{"formula": "monoclinic ZrO2", "sg": "P21/c", "case": "C on O's site next to Nb on Zr's site, charge -1, at a 4-fold site of O, C1 symmetry", "xc": "RPBE at r²SCAN's lattice", "bond length C-Nb (at the defect) [Å]": 1.940}